Computed values

1. addition reaction MoO2Br2 + HCHO → Mo(HCOO)(OH)Br2 in the gas phase: ωB97X-D3(BJ) transition-state entropy at 298 K and 1 bar (relative to the separated reactants, triplet path, step 1 of 2) -146.5 J/(mol K), zero-point contribution to the transition-state enthalpy (relative to the separated reactants, triplet path, step 1 of 2) 4.7 kJ/mol
2. gaseous V(OiPr)2⁻, triplet, anion of: diisopropoxovanadium: ωB97X-D3(BJ) zero-point energy 5.318 eV
3. clean Si(001)-2×1, band of the Si-Cl stretch of Cl bonded to Si (one mode per cell) at the reacting site after the step SiH3Cl(g) → SiH2Cl* + H* (at the two atoms of one dimer (bare Si and bare Si)), 2.4 nm² cell: rev-vdW-DF2 (remark: the product may have lower forms) harmonic wavenumber 498 cm-1
4. non-crystalline Si3N4 with 4.3 surface NH2 and 4.3 surface NH per square nanometer, reaction N-H* + Hf(OtBu)4 → N-Hf(OtBu)3* + tBuOH (Hf(OtBu)4 = tetrakis(tert-butoxo)hafnium) at a full inhibitor layer of butanal (bound by butanal → C4H8O*; 0.9 per nm²), 1.16 nm² cell, gas at 10 Pa: transition-state theory on ωB97M-V//r2SCAN+rVV10 (remark: not checked against measurements; an unconfirmed saddle; crowded by its periodic images; its edge-sharing tetrahedra may be unusually reactive; one patch of a glass that a learned potential made; the separated products may be too high; the slab has a lower form; with estimated vibrations) log10 of the net rate per site in s⁻¹, ignoring competing reactions (150 °C) 3.5, log10 of the net rate per site in s⁻¹, ignoring competing reactions (250 °C) 2.7, log10 of the net rate per site in s⁻¹, ignoring competing reactions (350 °C) 1.2
5. gaseous RuOI2, name: diiodooxoruthenium: ωB97M-V//ωB97X-D3(BJ) (remark: not checked against measurements; a ground state's spin is unsure; probably a little low, as the bonds to iodine come out too short) vertical electron affinity 3.01 eV
6. oxygen interstitial (O_i) in amorphous InGaZnO4, at a site where it rests at charge 0 as a peroxide ion, with O bonded to In at 2.22 Å, and O bonded to Ga at 1.92 Å, Ga at 2.08 Å, In at 2.39 Å: DD-PBE0 (remark: a learned potential made the glass; not checked against measurements, and a related check on crystals missed; a single hole may be bound too weakly; one site in one model; includes a lasting rearrangement of the glass) transition level below conduction band (0/-1) 1.49 eV, transition level below conduction band (-1/-2) 1.74 eV, transition level above valence band (0/-1) 2.11 eV, transition level above valence band (-1/-2) 1.86 eV
7. NH4⁺-assisted Si–O cleavage by aqueous HF2⁻ in the Si(OSiH3)F2-OSiH3 model of SiO2, 3 further explicit waters, etchant at 1 mol/L, its parts already together, an alternative to the lowest path found, associative path: ωB97M-V/C-PCM//B3LYP-D4 (remark: this method missed its lab check) Gibbs energy barrier at 25 °C (largest rise from the reactants or any minimum reached first) 43.7 kJ/mol
8. ordered Hf0.5Zr0.5O2 (#2), Si_O, an ordered alloy, on the 2i site with 1 Hf + 2 Zr + 1 O neighbours at a mean 2.20 Å: r2SCAN meta-GGA distance from the Si atom to its nearest neighbour, O (charge 0) 1.77 Å, displacement of the Si atom from the lattice site (charge 0) 1.28 Å, distance from the Si atom to its nearest neighbour, Zr (charge -2) 2.40 Å, displacement of the Si atom from the lattice site (charge -2) 1.05 Å
9. the Ni adatom on Ni-terminated δ-Ni2Si(100), ideal cut, lowest-energy termination: PBEsol + transition-state theory with r2SCAN vibrations (remark: the same calculation in r2SCAN missed its lab check on pure metals' adatoms; a lower path may exist) log10 of the defect's own diffusion coefficient in cm²/s at 300 °C (across [010]) -13.7, log10 of the surface mass-transport diffusivity δD in cm³/s at 100 °C (across [010], stoichiometric crystal) -34.2, log10 of the surface mass-transport diffusivity δD in cm³/s at 300 °C (across [010], stoichiometric crystal) -25.5, log10 of the surface mass-transport diffusivity δD in cm³/s at 400 °C (across [010], stoichiometric crystal) -23.1
10. P63mc 4H-SiC with 2.78% Bi occupancy of the Si sublattice (1.3×10²¹ cm⁻³), periodic array of neutral dopants, site beside 4 C (quasi-cubic), at the undoped r2SCAN lattice, site symmetry 3m, no spin-orbit coupling: TASK on r2SCAN geometries (remark: not checked against measurements; another form is close in energy, and other methods may prefer it; its carriers are neither clearly free nor bound) calculated change in the band gap on doping (between the host-like band edges) -0.137 eV
11. Pt(CH3) adsorbed on the Pt (111) facet: RPBE//rev-vdW-DF2 (remark: the same calculation in rev-vdW-DF2 missed its lab check) formation energy (against Pt(s), CH4(g) and H2(g)) 1.28 eV
12. bare Cu(111) slab, reaction RuO4 → RuO3* + O* at a full inhibitor layer of butylphosphonic acid (bound by BuPO3H2 → PC4H10O3* + ½ H2; 5.4 per nm²), less one molecule per cell,, 1.48 nm² cell: optB88-vdW//r2SCAN+rVV10 (remark: not checked against measurements; from a constrained structure, not a true saddle; the inhibitors move aside, over an unknown barrier; the reference layer relaxed to a lower form; the top may be a constrained point on the way into the layer) transition-state energy (relative to the separated reactants) -0.08 eV, shift of the transition-state energy by the inhibitor (inhibited less uninhibited surface, each at its best site) 1.82 eV
13. bare Ru(0001) slab, reaction Ru(acac)2(CO)2 → C12H13O6Ru* + H* (by C-H scission; Ru(acac)2(CO)2 = bis(acetylacetonato)dicarbonylruthenium), 1.57 nm² cell: RPBE//r2SCAN+rVV10 (remark: not checked against measurements) reaction energy (from the separated reactants to the adsorbed products, with the surface annealed) 0.01 eV
14. TiN (Fm-3m), O trapped at a vacancy of N: PBEsol on rescaled r2SCAN geometries (remark: not checked against measurements) log10 of the vacancies per host atom needed to trap half of the O (100 °C) -89.8, log10 of the vacancies per host atom needed to trap half of the O (400 °C) -50.1, log10 of the vacancies per host atom needed to trap half of the O (800 °C) -31.7
15. aqueous [IrCl4(H2O)2], octahedral, doublet: B3LYP-D4/C-PCM with no outer waters highest harmonic wavenumber 3756 cm-1
16. GaAs (#216), ordered substitutional alloy with Al occupying 1/8 of the Ga sites, neutral Ga7AlAs8 cell of symmetry F-43m, in tension along [111], other stresses relaxed: RPBE (remark: not checked against measurements; earlier instabilities weren't tested) ideal tensile strength (first peak of the true stress) 9.79 GPa, engineering tensile strain at the peak stress 14.2 %, change in the ideal tensile strength from the pure host's 2.3 %
17. amorphous GaZnO_x (Ga/Zn = 1/1), O atom (bonded to 2 Ga and 1 Zn at 1.84 to 1.89 Å), defect-free, quenched sample 1: HSE06 on r2SCAN geometries (remark: such values missed their lab check; a learned potential made the glass) quadrupole coupling C_Q of ¹⁷O 6.07 MHz
18. isolated neutral Cl–Hf diatomic system, lowest electronic state found, relative to the separate atoms: scalar-relativistic MP2 (remark: not checked against measurements) interaction energy (0.4 Å apart) 3311.2 eV, interaction energy (0.45 Å apart) 2333.1 eV, interaction energy (0.5 Å apart) 1666.3 eV, interaction energy (0.6 Å apart) 904.4 eV, interaction energy (0.7 Å apart) 531.8 eV, interaction energy (0.8 Å apart) 326.3 eV
19. aqueous cleavage of the Sn-O bond of Sn(CH3)(OH)2-OSn(OH)2CH3 (a cluster model of a tin-oxo resist) by F⁻, 3 further explicit waters, etchant at 1 mol/L, a path on which the metal first binds the new group: r2SCAN-D4/SMD//B3LYP-D4 (remark: this method missed its lab check; the metal has fewer neighbors than in many solids, so may react far more easily than its film; the metal may hold too few waters; ωB97M-V's barriers on metals are below measured ones; forms with a further bridge, which can be much lower, were left out) Gibbs energy barrier at 25 °C (largest rise from the reactants or any minimum reached first) 35.3 kJ/mol, log10 of the Eyring rate per bond in s⁻¹ (25 °C, 1 mol/L of etchant) 6.6
20. a-SiO2 (4.1 OH/nm²), B atom (bonded to 3 H, and to O of the surface) of intact adsorbed BH3, coverage 0.69 per nm²: r2SCAN ΔSCF on r2SCAN+rVV10 geometries (remark: its lab check passed, but had no case like this; one small patch, and a learned potential made the glass; the surface is metastable, as it has a lower form; at best metastable, as a reacted form is lower) core-level B 1s binding energy (from the vacuum level of the adsorbate-free surface, calibrated to one measured line) 194.61 eV
21. gas-phase abstraction Pt(MeCp)(CH3)3 + NH2 → Pt(cyclo[C(CH2)CHCHCHCH])(CH3)3 + NH3: ωB97M-V//ωB97X-D3(BJ) (remark: this method missed its lab check on transition metals' reaction enthalpies) reaction enthalpy at 298 K -60.1 kJ/mol, Gibbs energy of reaction at 100 °C and 1 bar -58.2 kJ/mol, Gibbs energy of reaction at 200 °C and 1 bar -58.3 kJ/mol, Gibbs energy of reaction at 300 °C and 1 bar -58.5 kJ/mol, Gibbs energy of reaction at 400 °C and 1 bar -58.9 kJ/mol
22. gaseous GaMe2(NEt2), name: (diethylamido)dimethylgallium: B2GP-PLYP-D3(BJ)//ωB97X-D3(BJ) (remark: not checked against measurements; the ion is at best metastable) adiabatic electron affinity -0.27 eV, anion vertical detachment energy 0.53 eV
23. the aqueous cleavage of the Si-O bond of Si(OSiH3)2F-OSiH3 (a cluster model of SiO2) by HF2⁻ with NH4⁺, 3 further explicit waters, etchant at 1 mol/L, its parts already together, associative path: LC-ωPBE-D3(BJ)/SMD//B3LYP-D4 (remark: this method missed its lab check; the change with temperature is unreliable) log10 of the Eyring rate per bond in s⁻¹ (80 °C, 1 mol/L of preassociated etchant) 2.4
24. GeH(CF3) + H channel of gas-phase GeH2(CF3) dissociation: B2GP-PLYP-D3(BJ)//ωB97X-D3(BJ) (remark: not checked against measurements) bond dissociation energy at 0 K 2.27 eV